* PdTa (P4/nmm), +3% biaxial strain in the (001) plane, other dimensions held: LDA density of states within about 0.2 eV of the Fermi energy 0.617 states/eV per atom, average Fermi velocity 4.148 10⁵ m/s
* SnCu2Ti (P4/mmm): r2SCAN+rVV10 density of states within about 0.2 eV of the Fermi energy 0.678 states/eV per atom, average Fermi velocity 3.511 10⁵ m/s
* GaCa2Sr (P4/mmm): PBEsol density of states within about 0.2 eV of the Fermi energy 0.949 states/eV per atom, modulus of rigidity (Hill average) 14.38 GPa, VRH Young's modulus 35.54 GPa, c11 45.41 GPa, c12 8.34 GPa, c13 14.72 GPa
* Nb2S (P4/nmm), +3% uniaxial strain along [110], other dimensions held: rVV10 density of states within about 0.2 eV of the Fermi energy 0.675 states/eV per atom, strain energy 12.47 meV per atom, σ (uniaxial, tension positive) 7.298 GPa
* AlZr2C (P6_3/mmc), on the lattice of Ta2AlC: HISS+SOC density of states within about 0.2 eV of the Fermi energy 0.275 states/eV per atom
* RuTiCN (I-4m2): vdW-DF3-opt1 density of states within about 0.2 eV of the Fermi energy 0.698 states/eV per atom
* PdV (P4/nmm), on the lattice of TaPd: HSE06 density of states within about 0.2 eV of the Fermi energy 0.794 states/eV per atom
* ZrVMo (P3m1), on the lattice of ZrNbMo: r2SCAN+rVV10 density of states within about 0.2 eV of the Fermi energy 1.202 states/eV per atom, average Fermi velocity 2.880 10⁵ m/s
* YAu5As (P4/mmm), on the lattice of YPt5As: HISS density of states within about 0.2 eV of the Fermi energy 0.307 states/eV per atom
* Si3C (P3m1), at 15 GPa: WC density of states within about 0.2 eV of the Fermi energy 0.336 states/eV per atom, average Fermi velocity 6.740 10⁵ m/s
* vanadium aluminum carbide (R-3m), on the lattice of Ti2AlC: r2SCAN density of states within about 0.2 eV of the Fermi energy 0.890 states/eV per atom, average Fermi velocity 2.407 10⁵ m/s, direction-averaged Drude plasma frequency 3.585 eV, ħω_p,ab 3.413 eV, ρ0λ averaged over transport directions 12.18 10⁻¹⁶ Ω m², in-plane ρλ product 13.50 10⁻¹⁶ Ω m²
* AgSnGe (F-43m), on the lattice of SnPtGe: LDA density of states within about 0.2 eV of the Fermi energy 0.512 states/eV per atom
* WLuSr2O6 (C2/m): optB88-vdW density of states within about 0.2 eV of the Fermi energy 0.364 states/eV per atom
* TiCu2Ga (P63/mmc): PBEsol density of states within about 0.2 eV of the Fermi energy 0.473 states/eV per atom, modulus of rigidity (Hill average) 69.29 GPa, VRH Young's modulus 179.7 GPa, c11 247.5 GPa, c12 121.4 GPa, c13 81.26 GPa
* LaBa3O4 (C2/m), -4.5% biaxial strain in the (001) plane, other dimensions held: HSE06 density of states within about 0.2 eV of the Fermi energy 0.198 states/eV per atom, strain energy 56.81 meV per atom, mean in-plane stress (negative in compression) -11.53 GPa
* TiMo3 (Fm-3m): r2SCAN-L density of states within about 0.2 eV of the Fermi energy 0.829 states/eV per atom, average Fermi velocity 5.385 10⁵ m/s